Calculations on an In atom (bonded to 5 O; to 4 O without the defect; 3.43 Å from the defect) at an O vacancy (charge +2; the missing O was bonded to 3 In and 1 Zn; nearest metals In at 2.4 Å, In at 2.6 Å, Zn at 2.8 Å, In at 3.2 Å and Zn at 3.3 Å) in low-density a-InGaZnO₄ (ρ = 5.24 g/cm³) with LAK on r²SCAN geometries (remark: such values missed their lab check, which had only other elements; a learned potential made the glass; includes a lasting rearrangement of the glass; the sign means little, as η is near 1) yield a quadrupole coupling C_Q of ¹¹⁵In of 228 MHz.